Computed values

Ca2PdSi (space group Amm2) was studied in DFT (r2SCAN), where its T_vis of a 10 nm film equals 35 %. Within DFT (r2SCAN), SrPtAs (space group P-6m2) is found to have a T_vis of a 10 nm film of 50 %. monoclinic Sn2PO4 (space group C2, #5) was studied in r2SCAN+rVV10, where its T_vis of a 10 nm film equals 77 %. tetragonal ordered Ba0.5Ca0.5IrN (space group P-4m2, #115) was studied in DFT (r2SCAN), where its T_vis of a 10 nm film equals 46 %. Within DFT (r2SCAN), rhombohedral Sc2CSb (space group R-3m, #166) is found to have a T_vis of a 10 nm film of 31 %. Within r2SCAN+rVV10, Sr2RhBiN (space group P4/mmm) is found to have a T_vis of a 10 nm film of 46 %. Within DFT (r2SCAN), orthorhombic SbAs3 (space group Pmm2, #25) is found to have a T_vis of a 10 nm film of 13 %. rhombohedral Sc2SnN (scandium tin nitride) (space group R-3m, #166) was studied in DFT (r2SCAN), where its T_vis of a 10 nm film equals 30 %. Within DFT (r2SCAN), NdS2 (space group P4/nmm) is found to have a T_vis of a 10 nm film of 73 %. tetragonal SrCuBiAs (strontium copper bismuth arsenide) (space group P4/nmm, #129) was studied in r2SCAN+rVV10, where its T_vis of a 10 nm film equals 58 %. Within DFT (r2SCAN), MgIrZnSi (space group P-6m2) is found to have a T_vis of a 10 nm film of 30 %. hexagonal Na-Hg-In compound NaHgIn (space group P-6m2, #187) was studied in DFT (r2SCAN), where its T_vis of a 10 nm film equals 36 %.